DFT results

Formula  Space group  System  Theory  Result
Na₂H₁₁PO₈  Pmn2₁  +3% uniaxial deformation along [100], cell otherwise fixed  rVV10  strain energy per atom 1.398 meV atom⁻¹; uniaxial stress (tension positive) 1.533 GPa
CaPd₄O₈  R3̄m  +3% equibiaxial strain in (0001)  MACE-MPA-0 (machine-learned potential)  strain energy per atom 19.49 meV atom⁻¹; mean in-plane stress (negative in compression) 7.103 GPa
Ti₂Co  I4/mmm  under uniaxial strain of +2.4% in the [110] direction  PET-OMat-S (machine-learned potential)  strain energy per atom 3.727 meV atom⁻¹; uniaxial stress (tension positive) 3.523 GPa
Cu₂CdGeTe₄  I4̄2m  [110], [001] shear strain component = +3%  DFT (r2SCAN)  strain energy per atom 2.429 meV atom⁻¹; τ 0.906 GPa
PtCu₃Al₆  P3m1  +2.4% equibiaxial strain in (0001)  EAM (force field)  strain energy per atom 7.282 meV atom⁻¹; mean in-plane stress (negative in compression) 2.857 GPa
K2TaBr6  Fm-3m  +0.75% biaxial strain in the (001) plane  PET-MAD-S 1.6 (machine-learned potential)  strain energy per atom 0.173 meV atom⁻¹; mean in-plane stress (negative in compression) 0.123 GPa
CoPdNi₄  C2/m  under uniaxial strain of -3% in the [100] direction  EAM (force field)  strain energy per atom 3.164 meV atom⁻¹; uniaxial stress (tension positive) -2.712 GPa
CsCl-type NiMn  -  under uniaxial strain of +2% in the [001] direction  PET-OMat-S (machine-learned potential)  strain energy per atom 0.646 meV atom⁻¹; uniaxial stress (tension positive) 0.761 GPa